Calculated properties

Compound; Symmetry; Case; Functional; Computed smallest valence-to-conduction band gap at the same k-point [eV]; expt.
monoclinic Ga2Al2GeO8 (001) surface; No. 12; slab thickness = 22.9 Å; PBE; 1.464; -
monoclinic ordered W0.5Mo0.5S2; No. 12; two-dimensional (2D) nanosheet, 1 monolayer; PBE+D3(BJ); 1.782; bulk W0.5Mo0.5S2 (alloy, P63/mmc): smallest direct gap = 1.86 eV (300 K, A exciton transition energy, exciton binding not added)
rhombohedral GeSb2S2Te2; No. 160; two-dimensional (2D) nanosheet, 1 monolayer; HSE06; 1.392; -
tetragonal MgTaNbO6 (100) surface; No. 113; slab thickness = 4.7 Å; HSE06@PBE; 5.109; -